Simulation summary

r²SCAN+rVV10 gives MoOCl4 adsorbed on silanol-terminated α-cristobalite SiO2(101), 4.9 single (non-geminal) silanols per nm² (0.61 intact molecules per nm²) a minimum Mo-O distance between adsorbate Mo and surface O of 2.47 Å, a shortest H···Cl hydrogen-bond distance (surface O-H donor) of 2.45 Å, a largest Mo-Cl bond length change upon adsorption of 0.051 Å and a largest Mo-O bond length change upon adsorption of 0.000 Å.
r²SCAN+rVV10 gives Mo(C6H6)2 adsorbed on bare RuO2(110) (coverage 0.85 per nm², intact) (remark: partly dissociated, with a bond stretched by over 18%; the slab's magnetism is unchecked; the slab's magnetism is probably much exaggerated; at best metastable, as a reacted form is lower in r2SCAN+rVV10) a minimum Mo-O distance between adsorbate Mo and surface O of 1.82 Å, a minimum C-O distance between adsorbate C and surface O of 1.42 Å, a largest Mo-C bond length change upon adsorption of 2.563 Å, a largest change in C–C bond distance upon adsorption of 0.102 Å and a largest C-H bond length change upon adsorption of 0.019 Å.